DFT results

Mg₃Hg₃Se₄Te₂ [No. 156]
functional: r2SCANh
calculated smallest direct gap: 0.529 eV

3R-MoSe2 [R3m]
functional: HSE06+D3
calculated smallest direct gap: 2.038 eV
hole mass (harmonic mean over directions): 0.880 m_e
measured: MoSe2 (P63/mmc): smallest direct gap = 1.57 eV (300 K, A exciton transition energy, exciton binding not added); MoSe2 (phase not stated): hole mass = 0.67 m_e (monolayer, spin-resolved, lighter of two spin-split valence bands)

BaSrGeAs₂ [No. 4]
functional: r2SCAN0
calculated smallest direct gap: 1.938 eV

Li₂MoS₄ [No. 121]
functional: hybrid DFT (HSE06)
calculated smallest direct gap: 2.504 eV

In₃Al₃As₄P₂ [No. 8], under 0.5 GPa pressure
functional: hybrid DFT (HSE06)
calculated smallest direct gap: 1.714 eV

ZnN₂O₆ [No. 205]
functional: DFT (LDA)
calculated smallest direct gap: 3.370 eV

Ca₂NiPdO₆ [No. 146]
functional: DFT-PBEsol
calculated smallest direct gap: 1.042 eV

C₆H₇FO₃ [No. 1], under 4 GPa pressure
functional: DD-r2SCANH
calculated smallest direct gap: 9.132 eV